Relaxed structures from a DFT study of an ordered monolayer of the carboxylic acid C19H38O2 (R-COOH → RCOO* + ½ H2, R = octadecyl) on bare Nb(110)

They can include metastable forms, forms that only their symmetry keeps from distorting, and reference structures, such as a clean host or a free molecule. Many lattices were held, and may come from another functional. Learned potentials proposed many of the starting structures, and made any amorphous part.

A slab (38 C, 74 H, 20 Nb and 4 O atoms), relaxed in rev-vdW-DF2 with the first 10 atoms held:
136
Lattice="2.8527 8.0686 0 -3.8036 2.6895 0 0 0 54" pbc="T T F"
Nb -1.902 1.345 1
Nb -2.853 4.034 1
Nb 0 4.034 1
Nb -0.951 6.724 1
Nb 1.902 6.724 1
Nb 0 0 3.329
Nb -0.951 2.69 3.329
Nb -1.902 5.379 3.329
Nb 0.951 5.379 3.329
Nb 0 8.069 3.329
Nb -2.872 3.992 5.596
Nb 0.02 4.003 5.602
Nb -0.955 6.705 5.635
Nb 1.877 6.725 5.674
Nb 0.912 9.408 5.669
Nb -1.02 2.608 7.948
Nb -1.936 5.301 7.864
Nb 0.901 5.298 7.944
Nb 2.797 8.1 8.005
Nb -0.12 7.98 8.071
O -0.578 6.186 9.317
O -2.39 1.891 9.449
O 0.977 3.825 9.469
O 1.487 7.923 9.653
C -1.173 1.218 9.793
C -1.585 7.137 9.764
H -3.259 4.109 11.008
C -0.533 1.65 11.095
H -0.606 2.748 11.18
C -1.413 7.529 11.209
H -0.417 7.988 11.297
H 1.656 5.637 11.424
H -1.245 5.416 11.705
H 1.701 7.932 12.101
C -1.547 6.357 12.206
C -1.077 0.94 12.337
H 1.197 3.543 12.49
H 0.753 9.358 12.576
H -2.917 3.624 13.215
H 0.378 6.541 13.159
C -0.157 1.106 13.545
C -0.685 6.537 13.461
H -0.19 2.148 13.916
H -0.872 7.535 13.907
H -0.838 4.459 14.041
H 2.349 7.177 14.263
C -0.898 5.456 14.524
C 2.383 8.203 14.68
H -1.924 5.533 14.93
H 1.371 8.399 15.084
H 1.133 5.385 15.261
H -2.236 2.707 15.372
C 0.114 5.51 15.673
C -3.243 2.858 15.805
H 0.098 6.518 16.133
H -0.154 3.452 16.284
H -3.224 3.865 16.267
H -0.681 8.874 16.405
C -0.122 4.454 16.755
C -0.634 9.873 16.882
H -1.122 4.605 17.206
H 2.176 7.343 17.342
H -1.869 6.983 17.406
H -1.424 1.634 17.5
C 0.937 4.453 17.859
C -2.415 1.788 17.968
H 0.98 5.455 18.329
H 0.644 2.397 18.47
H -2.365 2.784 18.452
H 0.152 7.794 18.545
C 0.7 3.398 18.942
C 0.208 8.787 19.032
H -0.291 3.564 19.406
H -0.78 8.943 19.506
H -0.577 0.533 19.635
H -1.039 5.904 19.566
C -2.03 6.069 20.031
C 1.289 8.761 20.11
H -1.974 7.067 20.507
H -1.505 1.687 20.593
H -2.324 4.01 20.633
H 1.003 6.698 20.693
C -2.264 5.009 21.109
C 1.06 7.693 21.177
H 0.551 2.485 21.579
H 0.073 7.851 21.65
H -0.197 4.823 21.723
H -0.675 10.198 21.782
C -1.186 4.985 22.193
C 2.141 7.669 22.255
H -0.653 0.597 22.735
H -1.128 5.982 22.673
H -1.476 2.925 22.789
H 1.854 5.608 22.846
C -1.417 3.922 23.268
C 1.913 6.605 23.326
H -2.405 4.085 23.739
H 0.925 6.766 23.799
H 0.651 3.737 23.878
H 0.178 9.11 23.932
C -0.337 3.899 24.349
C -0.81 9.274 24.405
H -0.278 4.897 24.828
H -0.75 10.272 24.88
H -0.624 1.84 24.952
H -1.096 7.215 25.008
C -0.566 2.839 25.427
C -1.039 8.215 25.482
H -1.555 3.002 25.897
H -2.303 5.344 26.039
H 1.776 5.689 25.952
H 1.027 8.032 26.095
C 0.513 2.824 26.509
C 0.039 8.203 26.564
H 0.574 3.827 26.974
H 0.1 9.206 27.028
H 0.229 0.772 27.139
H -0.247 6.151 27.192
C 0.283 1.778 27.599
C -0.194 7.157 27.653
H -0.705 1.947 28.067
H -1.185 7.326 28.116
H -1.457 4.297 28.208
H 1.866 6.986 28.271
C -2.44 4.475 28.681
C 0.881 7.162 28.739
H -2.38 5.486 29.123
H 0.938 8.172 29.186
H -2.727 2.427 29.389
H 0.59 5.111 29.436
C -2.667 3.452 29.793
C 0.647 6.134 29.845
H 0.193 0.959 30.329
H -0.299 6.328 30.377
H -1.849 3.474 30.531
H 1.46 6.152 30.589

A slab (38 C, 74 H, 20 Nb and 4 O atoms), relaxed in rev-vdW-DF2 with the first 10 atoms held:
136
Lattice="-6.6563 2.6895 0 -0.9509 -5.3791 0 0 0 54" pbc="T T F"
Nb -2.853 -4.034 1
Nb -6.656 -1.345 1
Nb -3.804 -1.345 1
Nb -0.951 -1.345 1
Nb -4.755 1.345 1
Nb -4.755 -2.69 3.329
Nb -1.902 -2.69 3.329
Nb -5.705 0 3.329
Nb -2.853 0 3.329
Nb 0 0 3.329
Nb -6.657 -1.31 5.627
Nb -4.777 1.324 5.626
Nb -2.859 -4.06 5.656
Nb -3.793 -1.34 5.674
Nb -0.94 -1.331 5.663
Nb -4.876 -2.639 7.833
Nb -1.835 -2.755 7.929
Nb -7.558 -2.692 7.997
Nb -2.868 0.033 8.018
Nb -5.702 0.029 8.117
O -3.435 -3.544 9.235
O -2.566 -1.464 9.552
C -3.764 -2.194 9.729
O -0.075 -0.192 10.104
O -6.107 0.346 10.205
C -6.545 1.416 10.765
H -5.368 -2.329 11.156
C -4.271 -2.21 11.152
H -4.074 -1.202 11.56
H -2.955 1.092 11.621
H -2.52 -3.246 11.935
C -3.622 -3.296 12.02
C -0.238 -1.258 12.229
H -1.342 -1.159 12.27
H -6.839 -0.695 12.604
H -6.508 2.377 12.652
H -5.335 0.141 12.998
C -6.436 0.232 13.052
C -4.049 -3.186 13.482
H -5.154 -3.126 13.537
H -3.679 -2.231 13.907
H -3 0.08 13.926
H -2.466 -4.418 14.305
C -2.62 1.032 14.35
C -6.874 0.353 14.512
H -1.321 -2.245 14.558
H -6.479 1.298 14.936
H -6.821 -1.762 14.975
H -5.322 -0.905 15.35
C -6.425 -0.814 15.392
C -3.067 1.15 15.806
H -4.17 1.24 15.844
H -3.627 -3.284 16.233
H -3.016 -0.966 16.253
H -1.521 -0.112 16.647
C -2.624 -0.021 16.68
C -6.871 -0.678 16.849
H -1.317 -3.268 16.888
H -6.831 -2.791 17.318
H -6.47 0.268 17.265
H -5.332 -1.94 17.702
C -6.435 -1.844 17.736
C -3.083 0.107 18.131
H -4.186 0.205 18.161
H -3.049 -2.008 18.588
H -2.687 1.05 18.558
H -1.549 -1.162 18.982
C -2.652 -1.064 19.012
H -1.336 -4.298 19.222
C -6.889 -1.705 19.189
H -6.493 -0.758 19.607
H -5.897 1.561 19.66
H -5.351 -2.965 20.05
C -6.454 -2.87 20.079
C -3.111 -0.929 20.463
H -4.214 -0.831 20.493
H -3.073 -3.042 20.93
H -2.715 0.017 20.884
H -1.575 -2.191 21.318
C -2.678 -2.095 21.349
C -6.914 -2.731 21.531
H -0.41 0.055 21.56
H -6.518 -1.785 21.951
H -5.932 0.535 22.004
H -4.43 1.381 22.388
C -5.532 1.482 22.421
C -3.134 -1.955 22.8
H -4.237 -1.855 22.833
H -2.736 -1.008 23.218
H -3.107 -4.065 23.28
H -1.599 -3.223 23.649
C -2.701 -3.119 23.69
H -0.432 -0.968 23.91
C -5.985 1.625 23.874
H -6.539 -2.805 24.288
H -5.957 -0.483 24.368
H -4.445 0.36 24.719
C -5.546 0.465 24.768
C -3.142 -2.965 25.144
H -4.244 -2.867 25.188
H -2.74 -2.013 25.546
H -2.164 0.31 25.662
H -1.595 -4.226 25.983
C -2.696 -4.116 26.045
C -5.974 0.63 26.226
H -0.42 -1.962 26.28
H -5.569 1.585 26.617
H -5.942 -1.469 26.765
H -4.419 -0.623 27.059
C -5.518 -0.513 27.133
C -3.105 -3.931 27.505
H -4.206 -3.832 27.571
H -2.696 -2.969 27.875
H -2.107 -0.643 28.066
H -0.587 0.214 28.347
C -1.687 0.319 28.423
C -5.909 -0.311 28.598
H -7.009 -0.21 28.676
H -5.493 0.653 28.951
H -5.875 -2.393 29.197
H -4.337 -1.552 29.418
C -5.432 -1.43 29.523
C -2.079 0.532 29.885
H -3.178 0.635 29.956
H -2.614 -3.882 30.232
H -2.03 -1.561 30.499
H -0.506 -0.692 30.776
C -1.603 -0.591 30.806
C -5.775 -1.188 30.994
H -6.87 -1.07 31.098
H -5.336 -0.223 31.312
H -5.725 -3.272 31.641
H -4.189 -2.407 31.867
C -5.285 -2.3 31.92
H -1.897 -0.411 31.852
H -5.553 -2.101 32.969

A slab (20 Nb atoms), relaxed in rev-vdW-DF2 with the first 10 atoms held:
20
Lattice="-6.6563 2.6895 0 -0.9509 -5.3791 0 0 0 54" pbc="T T F"
Nb -2.853 -4.034 1
Nb -6.656 -1.345 1
Nb -3.804 -1.345 1
Nb -0.951 -1.345 1
Nb -4.754 1.345 1
Nb -4.754 -2.69 3.329
Nb -1.902 -2.69 3.329
Nb -5.705 0 3.329
Nb -2.853 0 3.329
Nb 0 0 3.329
Nb -2.852 -4.035 5.659
Nb -6.655 -1.345 5.66
Nb -3.803 -1.345 5.659
Nb -0.95 -1.346 5.659
Nb -4.754 1.345 5.659
Nb -4.751 -2.69 7.889
Nb -1.901 -2.69 7.892
Nb -5.703 -0.001 7.892
Nb -2.851 -0.002 7.891
Nb -0.001 0 7.892

A slab (38 C, 74 H, 20 Nb and 4 O atoms), relaxed in rev-vdW-DF2 with the first 10 atoms held:
136
Lattice="-6.6563 2.6895 0 -0.9509 -5.3791 0 0 0 54" pbc="T T F"
Nb -2.853 -4.034 1
Nb -6.656 -1.345 1
Nb -3.804 -1.345 1
Nb -0.951 -1.345 1
Nb -4.755 1.345 1
Nb -4.755 -2.69 3.329
Nb -1.902 -2.69 3.329
Nb -5.705 0 3.329
Nb -2.853 0 3.329
Nb 0 0 3.329
Nb -0.965 -1.32 5.62
Nb -4.739 1.351 5.617
Nb -2.837 -4.045 5.685
Nb -6.67 -1.376 5.682
Nb -3.812 -1.369 5.66
Nb -5.75 0.081 7.843
Nb -1.863 -2.702 7.897
Nb -4.732 -2.76 8.006
Nb -2.928 -0.08 8.005
Nb -6.66 2.656 8.056
O -4.422 -0.953 9.31
O -6.174 -2.354 9.615
C -5.803 -0.999 9.789
O -1.489 0.104 9.765
O -2.492 -3.029 9.968
C -2.643 -4.193 10.469
C -5.94 -0.511 11.213
H -5.512 0.507 11.274
H -7.018 -0.404 11.43
C -3.063 -4.343 11.901
H -5.587 -2.503 11.924
H -3.218 0.948 11.902
H -4.192 -1.435 12.109
C -5.292 -1.478 12.215
H -1.846 -1.097 12.163
H -2.836 -3.395 12.418
H -0.407 -0.146 12.549
C -1.509 -0.16 12.643
C -5.7 -1.255 13.67
H -6.804 -1.186 13.732
H -5.318 -0.283 14.04
C -1.92 -0.118 14.115
H -5.57 -3.35 14.151
H -3.025 -0.071 14.18
H -1.787 -2.24 14.521
H -2.509 -4.551 14.566
C -5.224 -2.388 14.58
H -4.117 -2.438 14.57
H -0.321 -1.341 14.926
C -1.426 -1.289 14.96
C -5.719 -2.283 16.021
H -6.821 -2.179 16.02
C -1.899 -1.186 16.411
H -3.001 -1.07 16.424
H -4.761 0.97 16.409
H -5.33 -1.354 16.483
H -1.898 -3.307 16.824
H -4.226 -3.589 16.899
C -5.328 -3.483 16.883
H -1.497 -0.255 16.86
C -1.512 -2.376 17.285
H -7.067 0.205 17.304
C -5.856 -3.392 18.314
H -6.004 2.123 18.289
C -2.044 -2.263 18.712
H -3.142 -2.123 18.683
H -4.97 -0.142 18.696
H -5.454 -2.479 18.796
H -2.113 -4.386 19.11
H -1.637 -1.345 19.183
H -3.47 0.635 19.213
C -4.568 0.772 19.177
C -1.714 -3.469 19.588
H -7.273 -0.918 19.634
C -5.119 0.88 20.599
H -6.214 1.035 20.554
C -2.274 -3.355 21.005
H -3.37 -3.203 20.954
H -5.226 -1.245 20.996
H -4.709 1.788 21.082
H -1.428 -0.099 21.4
H -1.867 -2.444 21.487
H -3.722 -0.489 21.533
C -4.817 -0.334 21.477
H -0.878 -4.722 21.941
C -1.972 -4.568 21.883
H -6.483 -0.036 22.825
C -5.391 -0.205 22.888
H -3.641 -4.276 23.229
C -2.548 -4.443 23.293
H -5.532 -2.324 23.309
H -4.976 0.704 23.369
H -1.733 -1.184 23.699
H -2.135 -3.535 23.777
C -5.118 -1.413 23.784
H -4.026 -1.581 23.858
C -1.322 -0.275 24.182
H -0.231 -0.441 24.257
H -6.797 -1.081 25.107
C -5.708 -1.259 25.186
H -3.007 0.044 25.501
H -5.875 -3.371 25.635
C -1.916 -0.131 25.582
H -5.29 -0.348 25.66
H -2.078 -2.245 26.018
H -2.454 -4.6 26.061
C -5.458 -2.457 26.102
H -4.369 -2.635 26.19
C -1.664 -1.333 26.491
H -0.575 -1.509 26.58
H -7.151 -2.101 27.401
C -6.062 -2.279 27.495
H -3.358 -0.985 27.791
C -2.269 -1.16 27.884
H -5.649 -1.361 27.957
H -5.278 0.995 27.973
H -1.858 -0.24 28.344
H -2.459 -3.259 28.372
C -4.872 1.918 28.433
H -4.735 -3.634 28.541
C -2.023 -2.343 28.818
H -0.936 -2.535 28.894
H -6.583 2.296 29.693
C -5.5 2.113 29.813
H -3.687 -1.932 30.133
C -2.604 -2.135 30.217
H -6.041 -2.347 30.271
H -5.686 0.001 30.323
H -2.801 -4.244 30.729
H -2.16 -1.224 30.661
C -5.277 0.931 30.754
H -4.203 0.765 30.937
C -2.371 -3.321 31.151
H -1.295 -3.5 31.306
H -5.764 1.09 31.729
H -2.831 -3.157 32.138

A slab (38 C, 74 H, 20 Nb and 4 O atoms), relaxed in rev-vdW-DF2 with the first 10 atoms held:
136
Lattice="2.8527 8.0686 0 -3.8036 2.6895 0 0 0 54" pbc="T T F"
Nb -1.902 1.345 1
Nb -2.853 4.034 1
Nb 0 4.034 1
Nb -0.951 6.724 1
Nb 1.902 6.724 1
Nb 0 0 3.329
Nb -0.951 2.69 3.329
Nb -1.902 5.379 3.329
Nb 0.951 5.379 3.329
Nb 0 8.069 3.329
Nb -2.852 4.05 5.619
Nb 0.924 9.395 5.566
Nb 0.001 4.021 5.664
Nb -0.956 6.69 5.703
Nb 1.884 6.716 5.661
Nb -1.025 2.648 7.826
Nb -0.005 8.09 7.939
Nb 2.754 8.062 7.91
Nb -1.976 5.297 8.049
Nb 0.943 5.324 7.987
O -1.311 9.199 9.416
O 0.201 6.726 9.517
C 1.427 7.405 9.738
O -1.109 3.608 9.782
O 1.146 3.75 9.816
C -0.006 3.953 10.373
H 0.77 8.92 11.044
C 1.405 8.021 11.129
H -3.319 3.661 11.202
H -0.511 5.611 11.519
C -0.113 4.594 11.714
C -0.144 0.319 11.838
H 0.848 7.321 11.782
H -1.843 7.858 11.97
H -0.504 10.161 12.024
H -0.912 4.063 12.258
C 1.163 4.664 12.545
H -2.279 6.331 12.756
H -0.854 2.023 12.974
C -0.47 1.005 13.176
H 0.548 6.424 13.639
H -2.252 4.265 13.727
H 1.54 8.535 13.655
C 0.893 5.396 13.858
C -3.129 3.774 14.188
H -0.85 8.591 14.296
H 0.045 4.906 14.375
H -2.801 2.75 14.454
C -1.724 8.147 14.813
H -1.424 7.121 15.102
H 0.028 2.889 15.19
C 0.301 1.851 15.46
H 1.511 7.31 15.768
H -0.614 1.408 15.901
H -1.465 4.958 16.064
C 1.754 6.271 16.064
C -2.397 4.568 16.518
H 0.828 5.87 16.523
H -0.005 9.354 16.659
H -2.165 3.533 16.837
C -0.943 8.976 17.114
H 0.857 3.767 17.42
H -0.725 7.94 17.439
C -2.747 5.416 17.742
H 2.307 8.18 18.001
H 0.107 2.363 18.183
C 2.502 7.14 18.328
H -0.706 5.764 18.38
C -1.662 5.419 18.822
H 1.546 6.779 18.757
H -2.123 2.111 18.99
H -1.477 4.382 19.162
C -0.232 9.832 19.418
H 1.626 4.647 19.683
H -0.05 8.795 19.76
C -2.007 6.297 20.025
H 0.176 0.987 20.272
H 0.831 3.274 20.456
C -3.453 2.639 20.614
H 0.028 6.622 20.693
H 2.235 7.676 21.032
C -0.94 6.291 21.121
H -1.427 2.969 21.299
H -0.773 5.254 21.469
C -2.398 2.636 21.718
H -1.455 8.217 21.966
H -2.233 1.599 22.069
C -1.295 7.178 22.315
H -2.931 4.56 22.557
H -2.268 6.852 22.736
C -2.767 3.522 22.906
H 0.732 7.501 23.008
H 0.064 0.501 23.322
C -0.242 7.172 23.424
H -0.742 3.845 23.597
H -0.08 6.133 23.773
C -1.716 3.517 24.014
H -0.77 9.097 24.264
H -1.555 2.478 24.365
C -0.611 8.058 24.614
H -2.243 5.442 24.854
H -1.587 7.73 25.024
C -2.083 4.403 25.203
H 1.408 8.384 25.328
H -3.057 4.074 25.617
C 0.431 8.053 25.733
H -0.059 4.724 25.899
H 0.59 7.015 26.085
C -1.033 4.391 26.312
H -0.107 9.978 26.564
H -0.871 3.35 26.654
C 0.046 8.94 26.918
H -1.556 6.309 27.172
H -0.936 8.613 27.315
C -1.403 5.266 27.509
H -0.796 1.191 27.658
H -2.381 4.936 27.911
C 1.073 8.935 28.051
H 0.613 5.586 28.228
H 1.222 7.899 28.41
C -0.36 5.234 28.625
H -2.314 2.797 28.86
H -0.193 4.187 28.941
C -2.175 1.763 29.225
H -0.904 7.121 29.528
H -0.312 9.514 29.607
C -0.744 6.074 29.843
H -0.161 2.058 30.012
H -1.72 5.724 30.231
C -1.159 1.749 30.367
H 1.282 6.367 30.6
H 1.795 8.808 30.797
C 0.298 6.02 30.96
H -1.452 2.433 31.179
H 0.428 4.99 31.33
H 0.012 6.652 31.815

A slab (38 C, 74 H, 20 Nb and 4 O atoms), relaxed in rev-vdW-DF2 with the first 10 atoms held:
136
Lattice="2.8527 8.0686 0 -3.8036 2.6895 0 0 0 54" pbc="T T F"
Nb -1.902 1.345 1
Nb -2.853 4.034 1
Nb 0 4.034 1
Nb -0.951 6.724 1
Nb 1.902 6.724 1
Nb 0 0 3.329
Nb -0.951 2.69 3.329
Nb -1.902 5.379 3.329
Nb 0.951 5.379 3.329
Nb 0 8.069 3.329
Nb -2.833 4.039 5.638
Nb -0.043 4.031 5.649
Nb -0.965 6.741 5.648
Nb 1.924 6.736 5.63
Nb 0.957 9.399 5.625
Nb 0.977 5.446 7.929
Nb -3.733 2.68 8.012
Nb -0.967 2.66 7.98
Nb -1.879 5.39 7.969
Nb 0.012 8.045 8.002
O 0.439 1.745 9.324
O 1.513 7.152 9.397
O -1.148 4.036 9.59
O -1.311 7.783 9.659
C -2.399 3.446 9.798
C 1.413 5.868 9.991
H -0.034 0.273 11.245
C -2.748 3.127 11.233
H -0.285 5.917 11.252
C 0.807 5.813 11.36
H 0.645 9.1 11.358
H 0.906 3.659 11.547
H -2.564 4.057 11.811
C -2.079 1.959 11.948
H 1.151 6.706 11.919
H -0.996 2.137 12.048
C 1.143 4.552 12.155
H -1.576 7.215 12.359
H -0.969 9.736 13.176
H -0.709 4.415 13.265
C 0.117 9.887 13.326
C 0.372 4.514 13.476
H 0.557 7.804 13.739
H 0.716 2.422 13.93
H -2.649 2.788 13.857
H 0.49 5.489 13.991
C 0.626 8.784 14.249
C 0.815 3.405 14.431
H -1.157 0.871 14.483
H -1.912 6.214 14.659
H -1.259 8.58 15.283
H -1.057 3.252 15.505
C -0.193 8.742 15.541
C 0.016 3.395 15.734
H -0.153 9.739 16.024
H 0.196 6.681 16.083
H 0.09 4.393 16.21
H 0.409 1.331 16.265
C 0.24 7.684 16.553
C 0.465 2.332 16.737
H 1.3 7.843 16.831
H -2.272 5.177 16.991
H -1.686 7.532 17.524
H -1.436 2.177 17.756
C -0.629 7.693 17.811
C -0.372 2.336 18.016
H -0.594 8.702 18.269
H -0.268 5.643 18.408
H -0.325 3.342 18.478
H 0.015 0.284 18.591
C -0.226 6.655 18.858
C 0.056 1.293 19.048
H 0.832 6.812 19.147
H -2.688 4.145 19.324
H -2.164 6.533 19.813
H 0.983 9.222 20.024
C -1.108 6.692 20.106
C -0.811 1.314 20.306
H -1.069 7.707 20.549
H -0.761 4.648 20.731
H -0.772 2.326 20.757
H 2.406 7.336 20.915
C -0.717 5.665 21.169
C 2.447 8.351 21.358
H 0.34 5.821 21.461
H -3.152 3.132 21.646
H -2.66 5.567 22.118
H 0.51 8.237 22.318
C -1.603 5.721 22.413
C 1.568 8.395 22.607
H -1.557 6.74 22.847
H -1.243 1.344 23.046
H -1.281 3.68 23.061
H 1.906 6.353 23.244
C -1.223 4.701 23.487
C 1.958 7.373 23.674
H -0.164 4.847 23.776
H -0.786 10.215 23.961
H 0.638 1.951 24.442
H 0.019 7.303 24.634
C -2.106 4.782 24.733
C 1.079 7.444 24.922
H -2.044 5.804 25.156
H -1.821 2.742 25.404
H 1.139 8.465 25.35
H 1.367 5.403 25.582
C -1.739 3.768 25.817
C 1.452 6.426 25.999
H -0.675 3.896 26.097
H -1.286 9.243 26.273
H 0.126 1.089 26.781
H -0.48 6.436 26.977
C -2.612 3.883 27.067
C 0.587 6.538 27.254
H -2.511 4.904 27.485
H -2.413 1.838 27.75
H 0.693 7.559 27.674
H 0.778 4.492 27.933
C -2.278 2.861 28.154
C 0.931 5.513 28.335
H -1.206 2.942 28.42
H -1.795 8.273 28.58
H -0.396 0.293 29.135
C -3.13 3.024 29.414
H -0.969 5.652 29.354
C 0.106 5.684 29.611
H -2.964 4.035 29.831
H 0.29 6.694 30.024
H -0.167 9.026 30.104
H 0.213 3.618 30.299
C 0.016 10.044 30.487
C 0.413 4.634 30.677
H -1.785 2.023 30.814
H 1.473 4.672 30.98
H -0.62 10.186 31.376
H -0.2 4.781 31.58

A slab (38 C, 74 H, 20 Nb and 4 O atoms), relaxed in rev-vdW-DF2 with the first 10 atoms held:
136
Lattice="2.8527 8.0686 0 -3.8036 2.6895 0 0 0 54" pbc="T T F"
Nb -1.902 1.345 1
Nb -2.853 4.034 1
Nb 0 4.034 1
Nb -0.951 6.724 1
Nb 1.902 6.724 1
Nb 0 0 3.329
Nb -0.951 2.69 3.329
Nb -1.902 5.379 3.329
Nb 0.951 5.379 3.329
Nb 0 8.069 3.329
Nb -2.886 4.027 5.627
Nb -0.022 4.016 5.644
Nb -0.929 6.717 5.63
Nb 1.884 6.717 5.629
Nb 0.925 9.402 5.664
Nb -1.949 5.294 7.925
Nb 0.971 5.325 7.927
Nb -1.048 2.664 8.04
Nb 0.006 7.943 7.976
Nb 2.801 8.088 7.998
O 0.467 1.807 9.339
O -1.452 7.021 9.337
O -0.423 4.942 9.48
O -2.332 2.465 9.736
C -0.233 6.328 9.696
C -3.396 3.263 10.07
C 0.194 6.659 11.097
H 0.445 7.733 11.115
H 1.132 6.111 11.285
C 0.045 0.801 11.513
H -1.014 1.105 11.542
H -1.852 6.192 11.684
H -3.189 4.382 11.846
H -0.84 9.436 11.979
C -0.867 6.331 12.167
H -0.584 4.192 12.455
C -0.635 10.4 12.477
H -2.415 2.318 12.741
H -0.984 7.21 12.825
C -0.531 5.127 13.049
H 0.517 5.211 13.396
H 1.253 7.739 13.48
C 2.323 7.825 13.75
H -2.495 4.899 13.944
H -0.412 0.771 14.179
C -1.449 5.052 14.268
H -1.186 8.463 14.377
H -1.103 2.983 14.831
H -1.44 6.041 14.771
C -1.145 9.477 14.821
H -0.099 9.613 15.157
C -1.068 3.989 15.295
H -0.016 4.14 15.607
H 0.678 6.671 15.686
C 1.72 6.832 16.027
H -3.021 3.852 16.218
C -1.972 4.022 16.527
H 1.736 7.847 16.472
H -1.746 7.479 16.659
H -1.953 5.043 16.96
C -1.735 8.493 17.105
H -1.598 1.992 17.181
H -0.696 8.658 17.448
C -1.592 3.015 17.609
H -0.55 3.197 17.936
H 0.088 5.646 17.968
C 1.125 5.836 18.307
H -3.564 2.879 18.49
H 1.117 6.857 18.74
C -2.523 3.062 18.819
H -2.3 6.498 18.968
H -2.521 4.087 19.241
C 1.496 4.83 19.398
H 0.705 9.109 19.494
H -1.27 7.709 19.735
C -2.155 2.065 19.917
H -1.119 2.256 20.258
H -0.481 4.671 20.266
C 0.556 4.865 20.603
H 2.517 7.303 20.771
H 0.545 5.888 21.03
C -0.25 10.18 21.114
H 0.939 2.842 21.271
H -3.11 3.136 21.537
C 0.929 3.865 21.697
H 0.116 8.157 21.791
H -1.838 6.747 22.035
C 0.11 9.182 22.214
H -1.706 1.301 22.556
H -1.05 3.712 22.562
C -0.013 3.903 22.9
H 1.93 6.355 23.071
H -0.021 4.926 23.326
C -0.837 9.23 23.412
H 0.362 1.88 23.575
H -0.84 10.254 23.835
C 0.355 2.904 23.998
H -0.473 7.206 24.085
H -2.412 5.783 24.338
C -0.474 8.23 24.509
H 0.564 8.414 24.846
H -1.627 2.761 24.856
C -0.591 2.951 25.197
H 1.35 5.403 25.379
H -0.598 3.978 25.616
C -1.414 8.276 25.713
H -0.228 0.931 25.889
H -1.414 9.3 26.139
C -0.23 1.96 26.303
H -1.049 6.251 26.38
H -2.997 4.836 26.642
C -1.043 7.275 26.806
H 0 7.456 27.131
H -2.214 1.834 27.158
C -1.178 2.023 27.5
H 0.791 4.463 27.701
H -1.183 3.054 27.906
C -1.967 7.323 28.022
H 2.031 8.08 28.218
H 1.854 5.654 28.453
C -0.825 1.045 28.619
H -1.645 5.291 28.673
H 0.21 1.235 28.963
C -1.593 6.309 29.103
H -0.537 6.458 29.393
H 0.045 8.977 29.466
C 1.073 9.19 29.811
H 0.259 3.566 30.081
H -1.8 2.16 30.193
C -2.482 6.392 30.343
H 1.468 7.191 30.591
H 1.416 4.686 30.833
C 1.449 8.236 30.944
H -2.217 5.623 31.086
H -0.401 0.398 31.34
H 0.734 8.294 31.779

A slab (19 C, 37 H, 12 Nb and 2 O atoms), relaxed in rev-vdW-DF2 with the first 6 atoms held:
70
Lattice="0.9509 5.3791 0 -3.8036 2.6895 0 0 0 54" pbc="T T F"
Nb -1.902 1.345 1
Nb -2.853 4.034 1
Nb 0 4.034 1
Nb 0 0 3.329
Nb -0.951 2.689 3.329
Nb -1.902 5.379 3.329
Nb -0.017 4.005 5.639
Nb -2.87 4.024 5.664
Nb -0.959 6.703 5.665
Nb 0.891 5.303 7.907
Nb -0.996 2.676 7.972
Nb -2.011 5.31 8.033
O -2.423 3.644 9.403
O -0.911 1.157 9.462
C 0.303 1.835 9.78
H -2.243 6.703 11.034
C 0.305 2.257 11.226
H -0.644 2.804 11.375
H -1.378 5.266 11.595
C -2.334 5.816 11.692
H -3.561 4.029 11.849
H -2.22 2.631 13.082
C -2.547 6.262 13.141
H 0.303 4.134 13.204
H -1.422 1.175 13.687
C -2.375 1.739 13.721
H -2.688 5.367 13.78
H -1.367 3.933 15.121
C -2.652 2.188 15.156
H -3.604 2.755 15.184
H -0.586 2.474 15.739
C -1.537 3.043 15.76
H -1.866 6.676 15.794
C -1.827 3.495 17.191
H -2.776 4.067 17.21
H -0.538 5.236 17.163
H -2.001 2.606 17.828
H 0.237 3.775 17.782
C -0.712 4.347 17.8
H -0.673 1.164 19.204
C -1.005 4.799 19.231
H -1.956 5.368 19.249
C 0.107 5.652 19.84
H -2.745 7.773 19.82
H -1.178 3.908 19.868
H 0.138 2.473 21.244
C -0.184 6.1 21.272
H -1.138 6.663 21.294
C -0.026 1.58 21.88
H -2.875 3.706 21.854
H -0.349 5.208 21.909
C -0.314 2.024 23.313
H -1.266 2.591 23.338
H -2.837 6.461 23.294
H -0.482 1.13 23.946
H -2.053 4.998 23.899
C -3.005 5.565 23.925
H -2.973 2.376 25.354
C 0.507 3.313 25.36
H -0.446 3.879 25.385
H -1.233 6.291 25.948
H 0.338 2.416 25.987
C -2.187 6.854 25.978
H -2.136 3.664 27.424
H 0.373 5.154 27.444
C -2.477 7.283 27.418
C -2.311 2.755 28.023
H -2.639 6.383 28.04
H -1.361 2.197 28.056
H -2.551 3.07 29.051
